Computed values

When tetragonal Cs2CaBr4 (I4/mmm) is calculated with DD-RSH-CAM with spin-orbit coupling, the calculated DD-RSH-CAM minimum direct gap minus fundamental gap is 0.03 eV.

We ran DD-RSH-CAM with spin-orbit coupling on monoclinic Bi2TeO6 (P2_1/c) and found that its calculated DD-RSH-CAM minimum direct gap minus fundamental gap is 0.11 eV.

We ran DD-RSH-CAM with spin-orbit coupling on rhombohedral Sr2BN2(N3) (R-3m) and found that its calculated DD-RSH-CAM minimum direct gap minus fundamental gap is 0.36 eV.

When tetragonal Zn2SiS4 (I-42m) is calculated with DD-RSH-CAM with spin-orbit coupling, the calculated DD-RSH-CAM minimum direct gap minus fundamental gap is 0.26 eV.

We ran DD-RSH-CAM on tetragonal LiBF4 (I4_1/a) and found that its calculated DD-RSH-CAM minimum direct gap minus fundamental gap is 0.24 eV.

We ran DD-RSH-CAM with spin-orbit coupling on rhombohedral KPbF3 (R3c) and found that its calculated DD-RSH-CAM minimum direct gap minus fundamental gap is 0.09 eV.

We ran DD-RSH-CAM with spin-orbit coupling on rhombohedral In2Se3 (R3m) and found that its calculated DD-RSH-CAM minimum direct gap minus fundamental gap is 0.08 eV.

When TlInS2 (C2/c) is calculated with DD-RSH-CAM with spin-orbit coupling, the calculated DD-RSH-CAM minimum direct gap minus fundamental gap is 0.00 eV.